Simulation summary

bare Ru(0001), reaction AlEt3 → AlEt2* + Et* (AlEt3 = triethylaluminium) at a full inhibitor layer of (dimethylamino)trimethylsilane (bound by SiMe3(NMe2) → SiC5H14N* + ½ H2; 1.9 per nm²), 1.57 nm² cell, gas at 10 Pa by transition-state theory on optB88-vdW//r²SCAN+rVV10 (remark: not checked against measurements; from a constrained structure, not a true saddle; the inhibitors move aside, over an unknown barrier; the top may be a constrained point on the way into the layer; with estimated vibrations) -> Arrhenius activation energy for reaction from the adsorbed state (250 °C) 1.03 eV, log10(k/s⁻¹) from the adsorbed state at 250 °C 4.6, log10 of the reverse rate constant in s⁻¹ at 250 °C 2.7, log10 of the one-way (forward) rate per site in s⁻¹ at 250 °C, with no reverse reaction -1.0
Pd2Si (P-62m), (20-21) surface, outer planes as cut: Si/Pd/Pd/Pd at depths of 0.0/0.1/0.7/1.4 Å by RPBE//rev-vdW-DF2 (remark: not checked against measurements; the surface reconstructs far from this termination) -> work function Φ 4.47 eV [experimental value: Pd2Si (P-62m): work function = 5.1 eV (approximate mid-value of reported values)]
Ir(CH2CHCH2)2(a) → Ir(CH2CHCH2)(a) + CH2CHCH2(a) on the iridium (111) surface by r²SCAN+rVV10//rev-vdW-DF2 (remark: this method puts whole depositions too far uphill) -> ΔE_rxn (species adsorbed separately) -0.19 eV
amorphous InGaZnO4 with 6.9 OH groups/nm², O atom (bonded to C; accepting an H bond from O) of intact adsorbed CO2, surface coverage 0.86 nm⁻² by PBEsol ΔSCF on r²SCAN+rVV10 geometries (remark: not checked against measurements; one small patch, and a learned potential made the glass; the surface is metastable, as it has a lower form; at best metastable, as a reacted form is lower; a bond of the surface opens) -> O 1s XPS chemical shift referenced to the O atom bonded to C in the free CO2 molecule -5.24 eV
surface reaction AlH3Br* + TaBr4* ⟶ TaHBr4* + AlH2Br* on the Al-terminated Al3Ta(110) slab by rev-vdW-DF2 (remark: this method missed its lab check) -> activation barrier with respect to the separately adsorbed reactants 0.99 eV
process HF + Si(OH)3(CH2CH2SiH3) → SiH3(CH2CH3) + SiF(OH)3 in the aqueous phase, 1 molar in pure water, molecules treated as undissociated, explicit solvent omitted by r²SCAN-D4/SMD//B3LYP-D4 (remark: checked against only a few measurements; the continuum hydrates HF too weakly) -> reaction Gibbs energy Δ_rG at 25 °C -149.1 kJ/mol
amorphous HfO2 with 6.7 OH groups/nm², intact adsorbed AlEt3, surface coverage 0.84 nm⁻² by r²SCAN on r²SCAN+rVV10 geometries (remark: one small patch, and a learned potential made the glass) -> adsorption-induced vacuum level shift ΔE_vac (relative to the surface without adsorbate) 0.67 eV
formation of MoO2(SiH2I)I from MoO2I2 and SiH2 via gas-phase insertion by PBE0-D3(BJ)//ωB97X-D3(BJ) (remark: the same calculation in ωB97M-V missed its lab check on transition metals' reaction enthalpies; a species has a lower, rearranged form; the bond is only partly broken in the product) -> ΔH_rxn at 298 K -207.7 kJ/mol